First-principles data

crystal, system, theory, remark, result
elementary step SiBr3I* + * → SiBr3* + I* on tetragonal WSi2(112) with Si termination, -, harmonic transition-state theory on optB88-vdW//rev-vdW-DF2, the same calculation in rev-vdW-DF2 missed its lab check on barriers, base-10 logarithm of the per-site reverse rate constant in s⁻¹ at 300 °C and unit coverages -0.7; log10 of the reaction probability per incident gas molecule at 300 °C 0.0
H2* → 2 H* on H-precovered Ru(0001) (13.8 H/nm²), supercell area of 1.02 nm², harmonic transition-state theory on r²SCAN+rVV10//rev-vdW-DF2, the same calculation in rev-vdW-DF2 missed its lab check on clean surfaces' barriers, "base-10 logarithm of the per-site reverse rate constant in s⁻¹ at 300 °C and unit coverages 6.6; log₁₀ of the reaction probability per gas-surface collision at 300 °C, without blocking by the layer 0.0"
the reaction SiHOC(CH3)(CHC(CH3)(O))* → SiOC(CH3)(CHC(CH3)(O))* + H* on Ni/Si-terminated NiSi(111), -, harmonic transition-state theory on RPBE//rev-vdW-DF2, the surface itself rearranges; the saddle has no imaginary mode on a rigid slab; the saddle is mainly another motion than the bond's breaking, base-10 logarithm of the per-site reverse rate constant in s⁻¹ at 300 °C and unit coverages 0.0
elementary step COH* → OH* + C* on TaSi2(10-12) with Si termination, -, harmonic transition-state theory on rev-vdW-DF2, this method missed its lab check on barriers; the surface itself rearranges, base-10 logarithm of the per-site reverse rate constant in s⁻¹ at 300 °C and unit coverages -1.4
surface reaction Al(CH3)3(ads) + WCl5(ads) → Al(CH3)3Cl(ads) + WCl4(ads) on W(110), -, harmonic transition-state theory on r²SCAN+rVV10//rev-vdW-DF2, "the same calculation in rev-vdW-DF2 missed its lab check on barriers; a bond is so stretched that an adsorbate may be little more than its pieces; only an estimate, as no saddle converged", base-10 logarithm of the per-site reverse rate constant in s⁻¹ at 300 °C and unit coverages 2.1
the reaction AlH2(Cp)* → AlH2* + (Cp)* on Al-terminated γ-TiAl(110), -, harmonic transition-state theory on optB88-vdW//rev-vdW-DF2, the same calculation in rev-vdW-DF2 missed its lab check on barriers, base-10 logarithm of the per-site reverse rate constant in s⁻¹ at 300 °C and unit coverages 9.9; log10 of the reaction probability per incident gas molecule at 300 °C 0.0
the reaction Ti(NH2)I4* → TiI4* + NH2* on N/Ti-terminated TiN(100), -, harmonic transition-state theory on rev-vdW-DF2, "this method missed its lab check on barriers; an adsorbed state has a lower form, perhaps behind a barrier; a lower minimum than the products' lies just after the saddle", base-10 logarithm of the per-site reverse rate constant in s⁻¹ at 300 °C and unit coverages 13.1
surface reaction RhF6(ads) + SiI3(ads) → RhF5(ads) + SiFI3(ads) on the Si-terminated (011) surface of MnP-type RhSi (lattice parameters b < a < c), -, harmonic transition-state theory on optB88-vdW//rev-vdW-DF2, "the same calculation in rev-vdW-DF2 missed its lab check on barriers; only an estimate, as no saddle converged; a reactant or product has no intact minimum; further bonds break past the saddle", base-10 logarithm of the per-site reverse rate constant in s⁻¹ at 300 °C and unit coverages -1.9
dissociation of adsorbed AlH3(N(CH3)3) into adsorbed AlH3 and adsorbed N(CH3)3 on Ir(111), -, harmonic transition-state theory on r²SCAN+rVV10//rev-vdW-DF2, "the same calculation in rev-vdW-DF2 missed its lab check on barriers; a bond is so stretched that an adsorbate may be little more than its pieces; it probably has a faster way to split; only an estimate, as no saddle converged", base-10 logarithm of the per-site reverse rate constant in s⁻¹ at 300 °C and unit coverages 0.3
elementary step CHOH* + * → CH* + OH* on Si-terminated NbSi2(10-12), -, harmonic transition-state theory on optB88-vdW//rev-vdW-DF2, the same calculation in rev-vdW-DF2 missed its lab check on barriers, base-10 logarithm of the per-site reverse rate constant in s⁻¹ at 300 °C and unit coverages -8.6
BBB(a) → B2(a) + B(a) on CoSi(100)-Co/Si, -, harmonic transition-state theory on rev-vdW-DF2, this method missed its lab check on barriers; the surface itself rearranges; the saddle has no imaginary mode on a rigid slab, base-10 logarithm of the per-site reverse rate constant in s⁻¹ at 300 °C and unit coverages 7.8
reaction TaBr* + H* → Ta* + HBr* on Al-terminated Al3Ta(110), -, harmonic transition-state theory on optB88-vdW//rev-vdW-DF2, the same calculation in rev-vdW-DF2 missed its lab check on barriers, base-10 logarithm of the per-site reverse rate constant in s⁻¹ at 300 °C and unit coverages 12.4
surface reaction CHNH2* → CNH2* + H* on the Si-terminated PtSi(011) surface (axes b < a < c), -, harmonic transition-state theory on r²SCAN+rVV10//rev-vdW-DF2, the same calculation in rev-vdW-DF2 missed its lab check on barriers; the surface itself rearranges, base-10 logarithm of the per-site reverse rate constant in s⁻¹ at 300 °C and unit coverages 1.0
*MoF6 → *MoF5 + *F on Mo(110) predosed with fluorine to 7.1 atoms nm⁻², supercell area of 1.12 nm², harmonic transition-state theory on optB88-vdW//rev-vdW-DF2, "the same calculation in rev-vdW-DF2 missed its lab check on clean surfaces' barriers; the layer rearranges into a higher form than its reference, and a lower one may exist; it may split as it lands; no saddle, as the path falls straight to the products; further bonds break past the saddle", base-10 logarithm of the per-site reverse rate constant in s⁻¹ at 300 °C and unit coverages -1.2
N2* → 2 N* on N-precovered Rh(111) (6.0 N/nm²), supercell area of 1.01 nm², harmonic transition-state theory on optB88-vdW//rev-vdW-DF2, the same calculation in rev-vdW-DF2 missed its lab check on clean surfaces' barriers; the layer rearranges into a lower form than its reference; the layer has a lower arrangement that the search missed, base-10 logarithm of the per-site reverse rate constant in s⁻¹ at 300 °C and unit coverages -2.4
C2H6(a) → C2H5(a) + H(a) on CoAl(110)-Al/Co, -, harmonic transition-state theory on RPBE//rev-vdW-DF2, -, base-10 logarithm of the per-site reverse rate constant in s⁻¹ at 300 °C and unit coverages 7.0; log10 of the reaction probability per incident gas molecule at 300 °C -10.5